{"formula": "LaGaSe2", "sg": "P21", "xc": "TASK", "hole mass (harmonic mean over directions) [m_e]": 0.568}
{"formula": "ordered MgSe0.25Te0.75", "sg": "No. 121", "xc": "r²SCAN", "remark": "without LO-TO splitting", "highest zone-center phonon frequency [cm-1]": 294}
{"formula": "Cd2SO", "sg": "P-4m2", "xc": "WC", "remark": "doubtful: it includes the strain energy of another functional's geometry", "energy of mixing from CdS and CdO in the F-43m structure [meV/atom]": 53.65}
{"formula": "GaSr2O4", "sg": "No. 139", "xc": "HSE", "formation energy [eV/atom]": -2.14}
{"formula": "MgCu2GeSe4", "sg": "No. 82", "xc": "DFT-LDA", "volume [Å³/atom]": 21.6}
{"formula": "Li6SrF8", "sg": "No. 148", "xc": "GGA-PBEsol", "remark": "without LO-TO splitting", "highest zone-center phonon frequency [cm-1]": 542}
{"formula": "ZrN", "sg": "No. 189", "case": "-1.2% biaxial strain parallel to (0001)", "xc": "r²SCAN", "strain normal to the (0001) plane [%]": 0.683}
{"formula": "AuIrTa", "sg": "No. 44", "xc": "SevenNet-0 (machine-learned potential)", "remark": "doubtful: it relaxed to a cell whose proportions differ from the given one's by over 8%", "shear modulus (Hill average) [GPa]": 29.11, "Young's modulus (Hill average) [GPa]": 82.53, "Poisson's ratio (Hill average)": 0.417, "longitudinal speed of sound in a polycrystal [km/s]": 3.324, "transverse speed of sound in a polycrystal [km/s]": 1.253, "elastic Debye temperature [K]": 164.6}
{"formula": "ordered Rb0.5Cs0.5Br", "sg": "No. 166", "xc": "PET-OMat-S (machine-learned potential)", "formation energy [eV/atom]": -1.89}
{"formula": "ordered Mg0.5Zn0.5Se", "sg": "No. 8", "xc": "r2SCAN+D3(BJ)-ATM", "remark": "doubtful: it includes the strain energy of another functional's geometry", "formation energy [eV/atom]": -1.13}
{"formula": "InSrB2O6", "sg": "No. 148", "xc": "GGA-PBEsol", "remark": "without LO-TO splitting", "highest zone-center phonon frequency [cm-1]": 1235}
{"formula": "TiW2Nb2Ta", "sg": "No. 65", "xc": "PET-OMAD-S (machine-learned potential)", "bulk modulus [GPa]": 175}
{"formula": "Ge2Nb2O7", "sg": "C2/m", "xc": "r²SCAN", "density [g/cm³]": 5.248, "lattice constant c [Å]": 5.277, "β of the conventional cell [°]": 91.50, "mean distance from the Ge site to its 4 nearest neighbours [Å]": 2.103}
{"formula": "Fe3Mn2", "sg": "No. 69", "case": "at a pressure of 6 GPa", "xc": "GGA-PBEsol", "lattice constant a [Å]": 2.750, "lattice constant b [Å]": 3.887, "lattice constant c [Å]": 19.61, "density [g/cm³]": 8.794, "mean distance to the nearest neighbour [Å]": 2.369, "shortest distance from Mn to its first shell of neighbours [Å]": 2.351}
{"formula": "InTi5", "sg": "No. 189", "case": "-0.5% biaxial strain parallel to (0001)", "xc": "r²SCAN", "remark": "without LO-TO splitting", "highest zone-center phonon frequency [cm-1]": 262}
{"formula": "C15 Cr2Nb", "sg": "No. 227", "case": "-1.6% strain applied along the [001] axis", "xc": "PET-OMat-S (machine-learned potential)", "remark": "without LO-TO splitting", "highest zone-center phonon frequency [cm-1]": 393}